[HISS] HfSeTi2, (110) slab, about 10 Å thick, orientation given in the ordered crystal's axes, with molybdenum in place of the outermost titanium (remark: doubtful: this k-mesh is coarse for a metal): work function Φ = 3.37 eV
[optB86b-vdW] Si2Te, neutral Si vacancy (next to 4 Si) in a sheet, 24-atom cell (remark: doubtful): work function Φ = 4.58 eV
[PBEsol] tetragonal Cr4VW3 (space group P4/mmm), (110) surface plane, 4.2-Å-thick slab: work function Φ = 4.74 eV
[LDA] monoclinic Cl4ORuTl (space group C2/m), nanosheet, 2 ML (remark: doubtful): work function Φ = 6.79 eV
[r²SCAN] OPdSc3, (100) slab, with a thickness of about 9 Å, orientation given in the ordered crystal's own axes: work function Φ = 2.84 eV
[HSE06] triclinic Ni2SeTe2 (space group P-1), (001) surface plane, 9.9-Å-thick slab: work function Φ = 4.86 eV
[r²SCAN] tetragonal CaGa3Rh (space group I4mm), (100) surface plane, 8.4-Å-thick slab: work function Φ = 3.63 eV
[HSE12s] tetragonal ordered Ta0.1Nb0.9 (space group P4/mmm), (110) surface plane, 6.9-Å-thick slab: work function Φ = 4.74 eV
[SOGGA] Sc2Ni3Si (space group P63/mmc), (10-10) surface, 12.8 Å film: work function Φ = 3.57 eV
[r²SCAN] Zr4AlAs (space group P4/mcc), (101) surface, 8.4 Å film: work function Φ = 3.53 eV
[r2SCAN+SOC] tetragonal Ga4Nb2Ti (space group I4/mmm), (101) surface plane, 8.4-Å-thick slab: work function Φ = 4.51 eV
[PBEsol] rhombohedral AgAu8Zn6 (space group R-3), (10-11) surface plane, 11.9-Å-thick slab (remark: doubtful: the cells may differ in a second way, such as a distortion that only some of them made, so their differences needn't come from the stated change): work function Φ = 4.51 eV
[r2SCAN+SOC] rhombohedral C3NbTaTi2 (space group R3m), (11-20) surface plane, 7.7-Å-thick slab: work function Φ = 3.43 eV
[r²SCAN] RhTa8, (110) slab, t ≈ 14 Å, outermost Ta atoms replaced with Nb: work function Φ = 4.60 eV
[r²SCAN] tetragonal CuLa3 (space group P4/mmm), (110) surface plane, 12.8-Å-thick slab: work function Φ = 2.72 eV
[LDA] tetragonal CaInMg (space group P4/nmm), (100) surface plane, 8.9-Å-thick slab: work function Φ = 3.42 eV